First-principles data

α-cristobalite SiO2(101) surface with 4.9 single silanol groups per nm², band of the Si-O stretch of OH bonded to Si (mixed with the motion of the slab's own bonds; 2 modes per cell) at the reacting site before the step O-HfI3* + NH3 → O-HfI2(NH2)* + HI (earlier: HfI4 binds at O-H and loses I as HI), 1.6 nm² supercell by DFT-PBEsol => mean bond distance of the stretching bonds 1.625 angstrom